{"compound": "rocksalt-structured Al0.83Sc0.17N with substitutional In at a cation fraction of 16.7%", "system": "cell and ions relaxed to zero stress, single Al32Sc8In8N48 SQS cell", "method": "LDA", "remark": "the same calculation in r2SCAN+rVV10 missed its lab check", "energy relative to the wurtzite phase [meV per formula unit]": 228.1}
{"compound": "Br⁻ formation from gaseous NbOBr by electron-induced ion-pair dissociation, leaving NbO⁺", "method": "B2GP-PLYP-D3(BJ)//ωB97X-D3(BJ)", "remark": "not checked against measurements", "thermochemical threshold energy at 0 K [eV]": 7.80}
{"compound": "β-Si3N4(0001) with surface group densities of 6.0 nm⁻² (OH) and 6.0 nm⁻² (NH)", "system": "reaction C4H12NSi* + H2 → C4H13NSi + H* at a full inhibitor layer of bis(dimethylamino)dimethylsilane (bound by SiMe2(NMe2)2 + H* → SiC4H12N* + C2H7N; 2.0 per nm²), supercell area 1.50 nm², p_gas = 10 Pa", "method": "transition-state theory on rev-vdW-DF2//r2SCAN+rVV10", "remark": "r2SCAN+rVV10 missed its lab check on layers' densities and losses; the slab has a lower form", "Arrhenius activation energy of the reaction from the adsorbed state (250 °C) [eV]": 2.52, "log10 of the rate constant of the reaction from the adsorbed state in s⁻¹ (250 °C)": -15.4, "log10 of the reverse rate constant in s⁻¹ (250 °C)": -1.7, "Arrhenius activation energy of desorption of the gaseous product (250 °C) [eV]": 0.39, "log10 of the rate constant of desorption of the gaseous product in s⁻¹ (250 °C)": 13.0, "log10 of the reaction probability per collision (250 °C)": -26.8}
{"compound": "hydrogen-terminated Si0.5Ge0.5(100) (2×1 reconstruction, one hydrogen atom at each end of every dimer)", "system": "band of the rock of CH3 bonded to N (the 3rd highest in wavenumber of 3 such; 6 modes per cell) at the reacting site after the step Si-H* + Hf(NMe2)4 → Si-Hf(NMe2)3* + HNMe2, cell area 1.2 nm²", "method": "r2SCAN+rVV10", "remark": "not checked against measurements; this method's intensities are noisy on Si and Ge, and weak ones by twofold or more; one random arrangement of the alloy; the product may have lower forms", "infrared intensity (per cell, field normal to the surface) [km/mol]": 2.4}